First-principles data

Within r2SCAN meta-GGA, the 197Au Mössbauer spectrum of ZnAu2(SO4)4 (#43) is found to have a quadrupole splitting (QS) at the Au site of -0.69 mm/s, an Au-site Vzz of -5.83 ×10²¹ V/m² and an EFG asymmetry parameter η at the Au site of 0.85.
Zr4Ir (#87) was studied in r2SCAN meta-GGA, where its magnitude of the Ir quadrupole coupling constant equals 195 MHz and its highest Ir NQR frequency equals 97.6 MHz.